{"formula": "zincblende gallium antimonide", "sg": "#216", "xc": "B3PW91", "calculated largest energy gap near the Fermi level [eV]": 0.966, "calculated ε(lowest unoccupied) − ε(highest occupied) [eV]": 0.966, "experimental value": "band gap 0.73 eV (zinc blende, 300 K, direct)"}
{"formula": "Zr2RuGe2", "sg": "P4/mbm", "case": "(100) surface, 16.1 Å film", "xc": "r2SCAN", "surface energy per unit area [J m-2]": 2.01}
{"formula": "tetragonal SrTiO3", "sg": "I4/mcm", "case": "Li substituting for Ti, 1 in 8", "xc": "r2SCAN", "length of lattice vector a [angstrom]": 5.532, "lattice constant c [angstrom]": 7.869, "average of the 6 shortest interatomic distances from the doping site [angstrom]": 2.049, "volume change per atom [%]": 1.040}
{"formula": "(10-10)-oriented Sc₃Cu₃SiGe₂ surface", "sg": "#189", "case": "11.1 Å film", "xc": "LDA", "remark": "doubtful: it includes the strain energy of another functional's geometry", "surface energy per unit area [J m-2]": 1.96}
{"formula": "Ru₂Si", "sg": "#62", "case": "Pb_Ru (site 2 of 2), 1 in 16", "xc": "PBEsol", "density of states within about 0.4 eV of the Fermi energy [states/eV per atom]": 0.733}
{"formula": "B4P2AsSb", "sg": "Cm", "case": "(010) surface, 8.4 Å film", "xc": "optB88-vdW", "conduction band minimum below the vacuum level [eV]": 4.88}
{"formula": "Nb₂W", "case": "thin (001)-oriented layer, about 10 Å thick, with Mo for the outermost Nb", "xc": "LDA", "density of states within about 0.2 eV of the Fermi energy [states/eV per atom]": 1.542}
{"formula": "(001)-oriented monoclinic germanium dioxide surface", "sg": "#14", "case": "7.0 Å film", "xc": "LDA", "remark": "doubtful: it includes the strain energy of another functional's geometry", "surface energy per unit area [J m-2]": 1.63}
{"formula": "MgVF6", "sg": "R-3", "case": "S substituting for F, 1 in 24", "xc": "r2SCAN", "remark": "doubtful: the cells may differ in a second way, such as a distortion that only some of them made, so their differences needn't come from the stated change", "density of states within about 0.4 eV of the Fermi energy [states/eV per atom]": 0.092}
{"formula": "magnesium orthovanadate", "sg": "#64", "case": "Pt_Mg (site 1 of 2), 1 in 6", "xc": "HISS", "remark": "doubtful", "calculated largest energy gap near the Fermi level [eV]": 2.207, "experimental value": "undoped Mg3V2O8 (Cmce): optical gap 3.85 eV (fundamental absorption boundary, optical absorption)"}
{"formula": "Al₅P₃AsSb", "sg": "#160", "xc": "PBEsol", "lowest Γ-point phonon frequency excluding acoustic modes (imaginary reported as negative) [cm⁻¹]": 44.67}
{"formula": "Ni7Si", "sg": "Fm-3m", "case": "In substituting for Si, 1 in 4", "xc": "PBEsol", "remark": "doubtful: the average over energy may be far from the value at the Fermi level itself, and can even change the other way", "spin polarisation in the vicinity of the Fermi level [%]": -34.85}
{"formula": "Y₅InTe₄", "case": "thin (001)-oriented layer, about 9 Å thick (on the ordered crystal's own axes), with Tl for the outermost In", "xc": "BEEF-vdW", "E_vac − E_F [eV]": 3.41}
{"formula": "(100)-oriented SrScPt₂Zn surface", "sg": "#119", "case": "8.3 Å film", "xc": "r2SCAN", "density of states within about 0.2 eV of the Fermi energy [states/eV per atom]": 0.429}
{"formula": "antiperovskite MgCo₃C", "case": "Pb_Mg, 1 in 8", "xc": "LDA", "remark": "doubtful", "density of states within about 0.4 eV of the Fermi energy [states/eV per atom]": 1.095, "total spin moment per cell [Bohr magnetons]": 4.918}
{"formula": "(11-20)-oriented CsMnBiCl₆ surface", "sg": "#149", "case": "10.2 Å film", "xc": "HSE06", "calculated energy band gap [eV]": 3.93}